When CdTiAlGa (space group Pmm2, No. 25) (2:2 superlattice) is calculated with LDA, the density of states within about 0.4 eV of the Fermi level is 0.405 states/eV per atom.
We ran LDA on a 2D sheet of TaS2 (2L, θ = 180°, S atop S) and found that its work function is 6.26 eV.
We ran MACE-MPA-0 (machine-learned potential) on Hf6MnInBi (space group P-6) and found that its volume is 21.3 Å³ per atom.
We ran optPBE-vdW on Fe3Al (space group Pm-3n, No. 223) and found that its volume is 12.1 Å³ per atom.
We ran EAM (force field) on PtAg3 (space group Pm-3m, No. 221) and found that its volume is 15.9 Å³ per atom.
When a 2D sheet of Ag2BrI (bilayer, 180° twist, I above a hollow site) is calculated with SCAN (remark: doubtful), the electron affinity is 4.76 eV.
We ran SevenNet-0 (machine-learned potential) on Mg2TiVIr2Zn2 (space group Pmn2_1, No. 31) (2:2 superlattice) and found that its volume is 15.2 Å³ per atom.
When CuBSeS (space group P-4, No. 81) (2:2 superlattice) is calculated with r2SCAN, the electron effective mass is 0.48 electron masses.